{"compound": "ordered Zr₀.₅Ti₀.₅Te₂", "system": "2D slab, isotropic in-plane strain of -3%", "method": "DFT-PBEsol", "strain energy per atom [meV per atom]": 15.10, "average in-plane stress (tensile positive) [N/m]": -1.791}
{"compound": "Ag₆Se₅Te", "space_group": "P3m1", "system": "biaxially strained by -1.5% in the (0001) plane", "method": "MACE-MPA-0 (machine-learned potential)", "strain energy per atom [meV per atom]": 1.876, "average in-plane normal stress (+ tensile, − compressive) [GPa]": -0.760}
{"compound": "ordered Sn₀.₂₅Si₀.₇₅", "space_group": "Cmcm", "method": "GLLB-SC", "calculated band gap [eV]": 0.51}
{"compound": "C₂TaW", "space_group": "R3̄m", "system": "biaxially strained by -3% in the (101̄0) plane", "method": "PET-MAD-S 1.6 (machine-learned potential)", "strain energy per atom [meV per atom]": 28.16, "average in-plane normal stress (+ tensile, − compressive) [GPa]": -15.22}
{"compound": "AuNiO₂", "space_group": "P4̄m2", "system": "+2.4% [110] uniaxial strain", "method": "DFT-PBEsol", "V/N [Å3/atom]": 11.8}
{"compound": "W2S3Se", "system": "sheet, on the lattice of Ti2S3Se", "method": "DFT-PBEsol", "remark": "doubtful", "ionization potential (IP) [eV]": 5.20}
{"compound": "CdS₆Zn₅", "space_group": "P3m1", "system": "at 1.5 GPa", "method": "DFT-PBEsol", "conduction-band effective mass [m0]": 0.17}
{"compound": "fcc lanthanum", "space_group": "Fm3̄m", "method": "DFT (r2SCAN)", "elastic stiffness constant C44 [GPa]": 14.50, "Poisson's ratio from the Hill-averaged bulk and shear moduli": 0.301, "speed of sound (longitudinal, polycrystalline) [km/s]": 2.407, "aggregate shear-wave velocity VS [km/s]": 1.284, "θD from elastic constants [K]": 128.4, "expt.": "C44 18 GPa (fcc), Poisson's ratio 0.28 (fcc, polycrystal, derived from measured elastic moduli), Debye temperature 142 K (β, low temperature limit); La (P63/mmc): transverse speed of sound 1.5 km/s; La (α, P63/mmc): longitudinal speed of sound 2770 m/s"}
{"compound": "H-phase AlCTi₂", "method": "DFT (LDA)", "density of states within about 0.2 eV of the Fermi energy [states/eV per atom]": 0.334}
{"compound": "ordered Hg₀.₂₅Cd₀.₇₅S₀.₇₅Se₀.₂₅", "space_group": "P3m1", "method": "Stillinger-Weber (force field)", "GH [GPa]": 34.10, "Hill Young's modulus EH [GPa]": 86.19, "elastic stiffness constant C11 [GPa]": 108.6, "elastic stiffness constant C12 [GPa]": 38.81, "elastic stiffness constant C13 [GPa]": 34.82, "elastic stiffness constant C33 [GPa]": 113.2}
{"compound": "lanthanum disilicide (LaSi₂)", "space_group": "P4₁32", "method": "DFT (r2SCAN)", "density of states within about 0.4 eV of the Fermi energy [states/eV per atom]": 0.681}
{"compound": "Ge₂Ni₂Sr", "space_group": "I4/mmm", "method": "DFT-PBE", "calculated band gap [eV]": 0.00, "expt.": "band gap 0 eV (ThCr2Si2 type, a metal, no gap)"}
{"compound": "tin carbide (SnC)", "space_group": "P6₃mc", "method": "DFT-PBEsol", "density ρ [g cm⁻³]": 6.817, "mean nearest-neighbor separation [angstrom]": 2.178, "a-axis lattice constant [angstrom]": 3.556, "cell parameter along the c axis [angstrom]": 11.63, "Sn-site bond length averaged over the 4 nearest neighbours [angstrom]": 2.179}
{"compound": "As₃In₅N₂", "space_group": "C2", "system": "biaxially strained by -1% in the (001) plane", "method": "LAK", "strain energy per atom [meV per atom]": 2.156, "average in-plane normal stress (+ tensile, − compressive) [GPa]": -1.275}
{"compound": "InAlN2", "space_group": "P3m1", "system": "+3% uniaxial strain along [0001]", "method": "HSE06@PBE", "calculated lowest direct band-gap energy E_dir [eV]": 1.067, "expt.": "Al0.5In0.5N (alloy, wurtzite, P63mc): optical gap 2.56 eV (film, sputtered on sapphire, degenerate n-type 10^20-10^21 cm-3, Burstein-Moss shifted)"}
{"compound": "2H-silicon carbide", "system": "ε_biax = +2% in the (0001) plane, all other strains zero", "method": "DFT (r2SCAN)", "strain energy per atom [meV per atom]": 14.85, "average in-plane normal stress (+ tensile, − compressive) [GPa]": 11.64}